Computed values

Crystal	Space group	Case	Theory	Remark	Result
Cd2 Mg1 S3 Te1 Zn1	Pm, #6	-	PBEsol	-	cell volume per atom 24.8 Å^3/atom
Ga1 In3 N4(11$\bar{2}$0) surface	R$\bar{3}$m, #166	6.4 Å thick film	PBEsol	-	γ$_{surf}$ 1.47 J/m2
Al3 In2 Pd1 Y3	P31m, #157	-	PBEsol	-	electronic DOS in a window of about ±0.4 eV centered on the Fermi energy 0.336 states/eV per atom
Ga2 S1 Se1 Te1	Cm, #8	point defect $\mathrm{Cl_{Se}}$, sublattice concentration 1/6	optB86b-vdW	-	computed widest DOS gap near the Fermi level E$_{F}$ 0.512 eV; computed energy separation between the highest filled and lowest empty states 0.000 eV
Cd2 O1 S1	Pnma, #62	point defect $\mathrm{Zn_{Cd}}$ (4-fold site), sublattice concentration 1/16	LDA	-	computed energy separation between the highest filled and lowest empty states 0.000 eV
Al1 Fe1 O4(110) surface	I4$_{1}$md, #109	8.7 Å thick film	HSE06	not the ground state	net magnetization 0.50 μ_B/atom
RhCo5Ni2	Pmmn	(100) surface, 4.0 Å film	PBEsol	-	electronic DOS in a window of about ±0.2 eV centered on the Fermi energy 1.129 states/eV per atom; maximum site-projected spin moment 1.869 μ_B
La2 Sb1 Te3(100) surface	P4/nmm, #129	6.6 Å thick film	HSE06	-	workfunction 4.22 eV
thallous oxide (Tl$_{2}$O)	R$\bar{3}$m, #166	-	DD-RSH-CAM	-	computed widest DOS gap near the Fermi level E$_{F}$ 0.885 eV; computed energy separation between the highest filled and lowest empty states 0.885 eV
F2 O4 Pb2 Se1	C2/c, #15	point defect $\mathrm{N_{O}}$ (site 1 of 2), sublattice concentration 1/16	r2SCAN	-	total spin magnetic moment of the cell 1 μ_B; maximum site-projected spin moment 0.655 μ_B
Be12Nb	I4/mmm	neutral Nb vacancy, 52-atom cell	HSE06	-	electronic DOS in a window of about ±0.4 eV centered on the Fermi energy 0.150 states/eV per atom
anti-ThCr2Si2-type La$_{2}$BiO$_{2}$	-	point defect $\mathrm{Be_{Bi}}$, sublattice concentration 1/5	r2SCAN	-	substitutional energy 3.23 eV
CrB-type yttrium monosilicide	Cmcm, #63	point defect $\mathrm{Ge_{Si}}$, sublattice concentration 1/16	r²SCAN+D3(BJ)	-	electronic DOS in a window of about ±0.4 eV centered on the Fermi energy 0.486 states/eV per atom
Mg2 Pb3 S1 Se3 Te1	Imm2, #44	-	TASK	-	directional harmonic mean hole mass ⟨1/m$_{h}$*⟩⁻¹ 0.192 m_0
Co1 Fe1 Ni3	P3m1, #156	-	HSE06	-	electronic DOS in a window of about ±0.4 eV centered on the Fermi energy 0.459 states/eV per atom; electron spin polarization in an energy window around E$_{F}$ -55.56 %; maximum site-projected spin moment 3.117 μ_B
C2 V2 W1 Zr1	Pmma, #51	-	PBEsol+DMFT	-	computed E$_{g}$ 0.00 eV